First-principles data

compound	space group	case	theory	remark	result
GaAlSe3	#9	-	LDA	doubtful: it includes the strain energy of another functional's geometry	formation energy -0.67 eV atom⁻¹
Ti6C2O (001) surface	#136	film 4.6 angstroms in thickness	PBEsol+DMFT	-	highest long-lived on-site d-electron moment in the paramagnetic (PM) phase 0.219 Bohr magnetons; largest instantaneous d-shell moment m_inst 1.601 Bohr magnetons; quasiparticle mass enhancement 1.256
GaAl2N3	#129	N_i^{×} center, 48-atom cell, chemical potentials of the pure elements	r2SCAN	-	energy of formation 4.72 eV
FePt5 (10-10) surface	#189	film 12.4 angstroms in thickness	PBEsol	-	average DOS within approximately ±0.2 eV of the Fermi level 1.288 states/eV per atom; spin polarization around the Fermi energy -0.17 %; maximum site-projected spin moment 3.269 Bohr magnetons
Nb2CN (11-20) surface	#156	film 4.6 angstroms in thickness	PBEsol	-	calculated electronic band gap 0.00 eV
Co3Ni2Ag	#187	-	HSE06	doubtful: it includes the strain energy of another functional's geometry	formation energy 0.10 eV atom⁻¹
Sc4AgAl3	#47	Ag_Al^{×} center (site 1 of 2), 32-atom cell, chemical potentials of the pure elements	PBEsol	-	energy of formation 0.42 eV
K3ZnH5	#140	-	PBEsol+D3	-	electron effective mass 0.55 m_0
Mo9Pt2Ag	#10	Pt_Mo^{×} center (site 1 of 4), 24-atom cell, chemical potentials of the pure elements	HSE06	doubtful: it includes the strain energy of another functional's geometry	energy of formation -0.87 eV
Pd3NiS4	#84	-	r2SCAN	-	mean atomic volume 16.7 Å³/atom
CN	-	(010) slab, ~11 Å thick, outermost C replaced by Si	PBEsol+SOC	-	vacuum work function 5.27 eV
V3Mn (110) surface	#225	film 8.2 angstroms in thickness	PBEsol	-	surface energy per unit area 3.01 J m⁻²
ScAlGe	-	(100) film, about 8 Å thick (on the ordered crystal's own axes), with In for the outermost Al	PBEsol	-	average DOS within approximately ±0.2 eV of the Fermi level 0.494 states/eV per atom
BaSi2 (barium disilicide)	#12	(010) surface, film 10.4 angstroms in thickness	PBEsol	-	average DOS within approximately ±0.2 eV of the Fermi level 0.352 states/eV per atom
Zr3TiSb2As2	#156	Ti_Sb^{×} center (next to 3 Ti and 3 Zr), 32-atom cell, chemical potentials of the pure elements	r2SCAN	-	energy of formation 3.79 eV
Mo2SSe3	-	Te substituting for Se (site 2 of 3) in a sheet, 1 in 18	r2SCAN	doubtful	ionisation energy 5.87 eV